r2SCAN+rVV10 gives one vanadium atom on an unsupported 1T-phase PtS₂ monolayer with one sulfur vacancy on the upper side (where it lands from above, in a periodic sheet of 47 atoms) a highest occupied eigenvalue aligned to the electrostatic vacuum potential on the atom's side of -6.16 eV and an E_LUMO − E_vac (atom side) of -4.85 eV.